Computed values

formula	space group	theory	theoretical band gap E_g [eV]	experiment
Mg2SnSe4	Pnma	HSE06	2.36	-
hexagonal Ti₄SiC₂	P6₃/mmc	r²SCAN	0.00	-
Mg6SnO8	Fm-3m	HSE06	5.57	-
TiO(SO4)	Pnma	HSEsol	3.78	-
Cu3AsSe4	I-42m	HSEsol	0.33	band gap 0.88 eV (298 K)
monoclinic SrMo(PO₄)₂	C2/m	r²SCAN+U	1.77	-
tetragonal KMgSb	P4/nmm	HSE06	1.88	-
rhombohedral CuSnAsTe	R3m	r²SCAN+rVV10	0.00	-